First-principles data

Compound, Symmetry, Method, Result
IrInSn, F-43m, r2SCAN meta-GGA, average Bader volume of Ir 24.9 Å3; average Bader volume of In 18.4 Å3; average Bader volume of Sn 20.6 Å3
Ti10CuSn6, P-31m, r2SCAN meta-GGA, average Bader volume of Ti 12.7 Å3; average Bader volume of Cu 20.2 Å3; average Bader volume of Sn 28.0 Å3
Nb2MnCo9, P4/mmm, r2SCAN meta-GGA, average Bader volume of Nb 12.2 Å3; average Bader volume of Mn 10.6 Å3; average Bader volume of Co 12.0 Å3
NaAgPuS3, P2_1/m, r2SCAN meta-GGA, average Bader volume of Na 9.5 Å3; average Bader volume of Ag 21.5 Å3; average Bader volume of Pu 19.0 Å3; average Bader volume of S 30.8 Å3
Rb3GdP2S8, P2_1, r²SCAN+rVV10, average Bader volume of Rb 27.6 Å3; average Bader volume of Gd 16.7 Å3; average Bader volume of P 9.8 Å3; average Bader volume of S 31.0 Å3
HfZrAg4, P4/mmm, r2SCAN meta-GGA, average Bader volume of Hf 15.2 Å3; average Bader volume of Zr 15.6 Å3; average Bader volume of Ag 20.3 Å3
Mg2Fe3As, R-3m, r2SCAN meta-GGA, average Bader volume of Mg 5.9 Å3; average Bader volume of Fe 17.8 Å3; average Bader volume of As 22.0 Å3
Bi2SbS4Br, C2/m, r²SCAN+rVV10, average Bader volume of Bi 21.8 Å3; average Bader volume of Sb 20.1 Å3; average Bader volume of S 25.3 Å3; average Bader volume of Br 31.4 Å3
K4Re2OCl10, I4/mmm, r²SCAN+rVV10, average Bader volume of K 20.6 Å3; average Bader volume of Re 13.0 Å3; average Bader volume of O 13.1 Å3; average Bader volume of Cl 29.4 Å3
CaLa2B10O19, C2, r2SCAN meta-GGA, average Bader volume of Ca 12.0 Å3; average Bader volume of La 18.0 Å3; average Bader volume of B 1.3 Å3; average Bader volume of O 14.0 Å3
TbAsSe, Pnma, r2SCAN meta-GGA, average Bader volume of Tb 16.2 Å3; average Bader volume of As 23.4 Å3; average Bader volume of Se 27.9 Å3
MnVO3, Cmcm, r²SCAN+U, average Bader volume of Mn 12.0 Å3; average Bader volume of V 8.1 Å3; average Bader volume of O 16.9 Å3
MnNi5Zn4, P4/mmm, r2SCAN meta-GGA, average Bader volume of Mn 10.8 Å3; average Bader volume of Ni 12.3 Å3; average Bader volume of Zn 11.2 Å3
Ti2Pd2In, P4/mbm, r2SCAN meta-GGA, average Bader volume of Ti 10.6 Å3; average Bader volume of Pd 21.1 Å3; average Bader volume of In 21.4 Å3
C30H22Cl2CuN2O12, P-1, r²SCAN+rVV10, average Bader volume of N 12.2 Å3; average Bader volume of H 5.7 Å3; average Bader volume of Cu 9.7 Å3; average Bader volume of C 10.4 Å3; average Bader volume of O 16.0 Å3; average Bader volume of Cl 5.4 Å3
Ca2Pd6B, Fm-3m, r2SCAN meta-GGA, average Bader volume of Ca 11.7 Å3; average Bader volume of Pd 18.9 Å3; average Bader volume of B 6.5 Å3
Ba3CoC4, C2/m, r2SCAN meta-GGA, average Bader volume of Ba 27.3 Å3; average Bader volume of Co 20.0 Å3; average Bader volume of C 16.9 Å3
CaMgSnF6, P312, r2SCAN meta-GGA, average Bader volume of Ca 11.8 Å3; average Bader volume of Mg 4.5 Å3; average Bader volume of Sn 20.6 Å3; average Bader volume of F 16.3 Å3
V3WCr4, P4/mmm, r2SCAN meta-GGA, average Bader volume of V 11.3 Å3; average Bader volume of W 16.8 Å3; average Bader volume of Cr 13.1 Å3
Zr6FeTe2, P-62m, r2SCAN meta-GGA, average Bader volume of Zr 18.3 Å3; average Bader volume of Fe 22.2 Å3; average Bader volume of Te 30.1 Å3
Ba2Cu2PuS5, C2/m, r2SCAN meta-GGA, average Bader volume of Ba 25.9 Å3; average Bader volume of Cu 13.4 Å3; average Bader volume of Pu 18.7 Å3; average Bader volume of S 27.2 Å3
Zr6NiTe2, P-62m, r2SCAN meta-GGA, average Bader volume of Zr 18.2 Å3; average Bader volume of Ni 21.5 Å3; average Bader volume of Te 30.2 Å3
K2Mg2O3, P2_1/c, r2SCAN meta-GGA, average Bader volume of K 18.4 Å3; average Bader volume of Mg 5.3 Å3; average Bader volume of O 19.2 Å3
ThNI, P4/nmm, r²SCAN+rVV10, average Bader volume of Th 20.6 Å3; average Bader volume of N 13.7 Å3; average Bader volume of I 43.9 Å3
BaGa2Al4, Cmmm, r2SCAN meta-GGA, average Bader volume of Ba 26.6 Å3; average Bader volume of Ga 27.2 Å3; average Bader volume of Al 16.6 Å3
InGa3Sn2, Cmcm, r2SCAN meta-GGA, average Bader volume of In 25.6 Å3; average Bader volume of Ga 20.6 Å3; average Bader volume of Sn 27.8 Å3
Cs2CuH4F10, P2_1/c, r2SCAN meta-GGA, average Bader volume of Cs 34.5 Å3; average Bader volume of Cu 6.3 Å3; average Bader volume of H 1.0 Å3; average Bader volume of F 16.3 Å3
Cs2NpPuSe4, P2/m, r²SCAN+rVV10, average Bader volume of Cs 38.0 Å3; average Bader volume of Np 22.6 Å3; average Bader volume of Pu 22.2 Å3; average Bader volume of Se 37.4 Å3
Mo3N2, R-3m, r2SCAN meta-GGA, average Bader volume of Mo 12.7 Å3; average Bader volume of N 8.9 Å3
Zr12In3Ga, P4/mmm, r2SCAN meta-GGA, average Bader volume of Zr 19.9 Å3; average Bader volume of In 28.4 Å3; average Bader volume of Ga 25.1 Å3
YNb4N6, Cmcm, r2SCAN meta-GGA, average Bader volume of Y 12.0 Å3; average Bader volume of Nb 10.6 Å3; average Bader volume of N 11.8 Å3
SrAlO(BO3), Pccn, r2SCAN meta-GGA, average Bader volume of Sr 17.1 Å3; average Bader volume of Al 3.5 Å3; average Bader volume of B 1.7 Å3; average Bader volume of O 17.8 Å3